* 4H-carborundum, interstitial Pt (Pt<sub>i</sub>), 4H polytype, charge +2, atom: Si with 3 C at 1.80 to 1.99 Å and 1 Pt at 2.19 Å, 2.2 Å from the defect: PBEsol ΔSCF on r²SCAN geometries (remark: such values missed their lab check; the frozen core may make Si's shifts 10 to 20% too large) core-level Si 2p binding-energy shift (relative to the same site in the perfect crystal) 1.07 eV, core-level Si 2p binding-energy shift (relative to the mean over Si's sites in the perfect crystal) 1.05 eV
* gas-phase dissociative ionization e⁻ + W(NMe2) → W + NMe2⁺ (rearranged) + 2 e⁻: CCSD(T)//ωB97X-D3(BJ) (remark: not checked against measurements; includes a large, rough spin-orbit shift; a ground state's spin is unsure) thermochemical threshold energy at 0 K 9.30 eV
* ordered In<sub>0.25</sub>Al<sub>0.75</sub>P [No. 215], interstitial Fe (Fe<sub>i</sub>), ordered alloy: DD-RSH-CAM (remark: a lower state may be missing; less sure for a partly filled d or f shell; this method missed its lab check) transition level above valence band (+2/+1) 1.62 eV, transition level below conduction band (+2/+1) 0.93 eV, transition level above valence band (+1/0) 2.46 eV, transition level below conduction band (+1/0) 0.09 eV
* indium gallium oxide (amorphous, 3 In per 1 Ga), O atom (bonded to 1 In and 2 Ga at 1.87 to 2.09 Å), pristine, quenched model 6: LAK on r²SCAN geometries (remark: such values missed their lab check; a learned potential made the glass) quadrupole coupling C_Q of ¹⁷O 5.21 MHz
* Ta/Al<sub>3</sub>Ta(110) (adatom, Al-terminated surface, preadsorbed C at 9.3 nm⁻²), supercell area of 1.4 nm²: rev-vdW-DF2 (remark: the surface itself rearranges; the layer rearranges into a lower form than its reference; the layer has a lower arrangement that the search missed; the search may have missed a lower arrangement of the layer; may include a further rebuilding of the surface) shortest bond from adsorbate Ta to surface Al 2.60 Å, shortest bond from adsorbate Ta to surface Ta 2.92 Å
* (110) face of bare molybdenum, ordered monolayer of the carboxylic acid C12H22O2 (R-COOH → RCOO* + ½ H2, R = undec-10-enyl), surface density 3.58 molecules per nm², 1 in each cell: rev-vdW-DF2 (remark: a carboxylate has bent over, and binds through its carbon too) number of gauche bonds in the tails 0 per cell, mean number of bonds to the surface 6 per molecule, mean bond length from the molecule's O to the surface's Mo 2.17 Å, mean bond length from the molecule's C to the surface's Mo 2.42 Å
* low-cristobalite SiO<sub>2</sub>(101) with 4.9 single silanol groups per square nanometre, reaction O-La(C5H5)2* + O3 → O-La(C5H5)(C5H5O3)* (oxidant's insertion; following O-H* + LaCp3 → O-La(C5H5)2* + CpH; the grafted La is bonded to two O and two OH of the surface), 1.63 nm² supercell: r²SCAN+rVV10 (remark: other bonds change too) zero-point correction to the activation barrier (from an intermediate) -0.06 eV, zero-point correction to the transition-state energy (relative to the separated reactants) 0.04 eV, zero-point correction to the reaction energy (from the separated reactants to the product) 0.12 eV
* intermediate in the aqueous cleavage of the Si-O bond of Si(CH2Cl)(CH3)2-OSiH3 (a cluster model of a silylated oxide or low-k film) by F⁻, 3 further explicit waters, etchant at 1 mol/L, associative path; at this point: adduct: B3LYP-D4/C-PCM Si-O distance (bond to the leaving group) 1.800 Å, Si-F distance (new bond) 1.934 Å, angle between the new bond and the bond to the leaving group 172 degrees
* gaseous Co(CH3)(CO)3: PBE0-D3(BJ)//ωB97X-D3(BJ) energy of the triplet relative to the singlet 10.3 kJ/mol
* Zn<sub>2</sub>SnO<sub>4</sub> (P<sub>4122</sub>), with 25% of Sn replaced by Sb (3.1 × 10^21 cm^-3), periodic dopants in charge state q = 0, undoped lattice parameters from r2SCAN, w/o SOC: HSE06 on r²SCAN geometries (remark: not checked against measurements) shift on doping of the lowest level into which the valence band edge splits -0.275 eV, spectral weight of the lowest level into which the valence band edge splits 22 %, shift on doping of the second-lowest level into which the valence band edge splits -0.060 eV, spectral weight of the second-lowest level into which the valence band edge splits 52 %, shift on doping of the third-lowest level into which the valence band edge splits 0.023 eV, spectral weight of the third-lowest level into which the valence band edge splits 24 %
* β-Si<sub>3</sub>N<sub>4</sub>(0001) terminated with 6.0 NH<sub>2</sub>/nm² and 6.0 NH/nm², etch step (*N)2SiF2 + HF(g) + H2O(g) → (*N)SiF3 + *NH + H2O(g) (HF breaking the Si-N back bond, with H2O as the proton's relay; once the site has reacted with 1 HF; the site also has a dative bond to *NH2), 1.50 nm² supercell: ωB97M-V//r²SCAN+rVV10 (remark: not checked against measurements; a proton is already shared or passed in the adsorbed state) co-adsorption energy of both molecules before reaction (negative if bound) -1.23 eV
* wurtzite ZnO [P63mc], Ru on Zn's site, net spin 5 μB at charge +1 and 4 μB at charge 0: HISS (remark: such values missed their lab check) emission width at 0 K (hole capture at charge 0) 0.52 eV
* TiSi (titanium monosilicide) [No. 62], In solute, chemical potentials bounded by the elemental phases or spontaneous vacancy formation, competing compounds not considered: PBEsol on r²SCAN geometries (remark: not checked against measurements) equilibrium activation energy of diffusion as an interstitial, from its most stable site (Ti-rich) 7.16 eV, equilibrium activation energy of diffusion as an interstitial, from its most stable site (Si-rich) 5.46 eV
* non-crystalline Zn<sub>2</sub>SiO<sub>4</sub>, reaction Si-O + H2 → Si-H + H-O of one molecule with one Si-O bond, single reaction site chosen for low E<sub>product</sub>, 1.65 Å bond, first shell of attacked Si: 4 O, of leaving O: 1 Si and 2 Zn, θ at O = 91° and 111° relative to the bond: r²SCAN on r²SCAN+rVV10 geometries (remark: the same calculation in r2SCAN+rVV10 missed its lab check on reaction energies; a learned potential made the glass; other bonds change too; the search is unsure in glasses with a metal; reducing the cations instead may be far more favourable) reaction energy (from the free gas and the empty glass, negative if favourable) 0.34 eV
* (OH + H)/Si(100)-(2×1) at one pair per dimer with all OH along the same edge of the row, reaction O-H* + O-GaMe2* → (O)2GaMe* + CH4 (later ligand exchange; following O-H* + GaMe3 → O-GaMe2* + CH4; the grafted Ga is bonded to one O and one OH of the surface), cell area 1.18 nm²: r²SCAN+rVV10 H-C distance at the transition state (a bond that the reaction forms) 1.42 Å, O-H distance at the transition state (a bond that the reaction breaks) 1.24 Å, Ga-C distance at the transition state (a bond that the reaction breaks) 2.15 Å, lower bound on the transition state's imaginary frequency 1312 cm-1
* freestanding (001)-oriented monoclinic Hf<sub>0.5</sub>Zr<sub>0.5</sub>O<sub>2</sub> (P21/c) thin film with a thickness of 6 cation layers, 2×1 cell with Hf and Zr in alternating planes, unpassivated surfaces, 2 Lu replacing Hf and 1 O vacancy per 53-Å² cell, dopants in cation layer 2 counted from the side with the lower vacuum level before doping: one-shot HSE06 on r²SCAN+rVV10 orbitals and geometries (remark: not checked against measurements) solution energy (taking up bixbyite Lu2O3 and giving off monoclinic HfO2) 0.459 eV per Lu
* a Ge dangling bond (backed by two Si and one Ge) with B in place of the Ge near the interface of SiO2 on relaxed Si0.5Ge0.5(001), 0.9 Å into the Si0.5Ge0.5 from interface 1: HSE06 hybrid DFT (remark: one site in one model; this method missed its lab check) transition level above valence band of Si0.5Ge0.5 (0/-1) 0.53 eV
* monoclinic ZrO2 [P21/c], La on Zr's site next to Ta on Zr's site, charge -1, spin 1/2, about C1 symmetry, nucleus: La with 7 O at 2.27 to 2.46 Å, part of the defect, 3.38 Å from the atom with the most spin: PBEsol on HSE06 geometries net spin on the atom (in its Voronoi cell) 0.004 electrons
* fluorinated monoclinic HfO<sub>2</sub>(-111) at a coverage of 18.3 F nm⁻², one impact of a neutral 5 eV F atom, incident along the surface normal, aim point 0.1 Å from the topmost Hf, trajectory 0.54 Å from F (1.8 Å above the top) and 0.10 Å from a top Hf, T = 0 K, depth measured down from the topmost host atom (negative above): r²SCAN molecular dynamics (remark: one trajectory, not a mean) distance from the projectile to its nearest atom (at 1.3 fs) 2.81 Å, distance from the projectile to its nearest atom (at 10.1 fs) 2.19 Å, distance from the projectile to its nearest atom (at 19 fs) 1.60 Å, distance from the projectile to its nearest atom (at 23.7 fs) 1.45 Å, distance from the projectile to its nearest atom (at 35.1 fs) 1.93 Å, distance from the projectile to its nearest atom (at 54.6 fs) 2.57 Å
* Nb solute atom at the [001] symmetric tilt Σ5 (310) grain boundary in face-centred cubic Cu, solute on the roomiest Cu site, 0.81 nm² of boundary per solute atom: r2SCAN meta-GGA (remark: this method missed its lab check) segregation energy from a substitutional site in bulk Cu (negative if bound) -1.22 eV
* adsorbed CH<sub>3</sub>CH(CH<sub>3</sub>)OH on Pt(111): rev-vdW-DF2 shortest bond from adsorbate O to surface Pt 2.30 Å, longest C-C bond length within the adsorbate 1.52 Å, C-O bond length within the adsorbate 1.47 Å
* Mg monomer at a B step, the kind with triangular microfacets, on Mg(0001): r²SCAN+rVV10 distance to the nearest Mg atom (at the step's foot) 3.00 Å, magnitude of its Hirshfeld spin moment (at the step's foot) 0.00 μB
* wz-AlN:Be,Ge with 8.33% Be and 8.33% Ge as percentages of all cation sites, cell and ions relaxed to zero stress, single Al<sub>40</sub>Be<sub>4</sub>Ge<sub>4</sub>N<sub>48</sub> SQS cell: HSE06 on r²SCAN+rVV10 geometries (remark: this method missed its lab check) calculated band gap (counting any defect levels) 4.7 eV
* α-Al2O3 [R-3c], Cr on Al's site, charge +2, spin 1/2, about C1 symmetry, nucleus: O with 1 Cr at 1.78 Å and 3 Al at 1.92 to 2.16 Å, 1.78 Å from the atom with the most spin: DD-PBE0 on HSE06 geometries isotropic ¹⁷O hyperfine coupling a 4.87 MHz, axial ¹⁷O hyperfine coupling b (A∥ = a + 2b) -13.1 MHz, quadrupole coupling eQVzz/h of ¹⁷O -3.48 MHz, net spin on the atom (in its Voronoi cell) -0.024 electrons